r²SCAN ΔSCF on r²SCAN+rVV10 geometries gives a surface W atom (bonded to 10 W, and to Cl and Ti of the adsorbate; 0.1 Å above the adsorbate-free surface's top heavy atom; one of 3 alike) beside the adsorbed product of the step TiCl4 → TiCl3* + Cl* on bare W(110) (coverage 0.88 per nm²) (remark: its lab check passed, but had no case like this; the product may have lower forms) a W 4f7/2 core-level binding energy relative to EF (calibrated against one experimental peak) of 31.29 eV, a XPS chemical shift of W 4f7/2 from the substrate component of -0.10 eV, an initial-state component of the W 4f7/2 binding energy shift with respect to the substrate line of 0.02 eV and a final-state component of the W 4f7/2 CLS (referenced to the substrate line) of -0.12 eV.